According to r2SCAN, S bound to the N vacancy in cubic N1 Ti1 [Fm-3m] (S next to 6 Ti) has a shortest S-Ti distance of 2.32 Å and a distance of S from the nearest ideal N site (a vacated one) of 0.00 Å.
At the r2SCAN level, the C54 TiSi2 (131) twin boundary with S substituting for Ti (1.37 solute atoms per nm², with a the shortest axis and c the longest) shows a shortest S-Ti distance of 2.37 Å, a shortest S-Si distance of 2.39 Å, a Bader charge of the S solute of -1.17 e and an expansion normal to the boundary, relative to the clean one of 0.04 Å.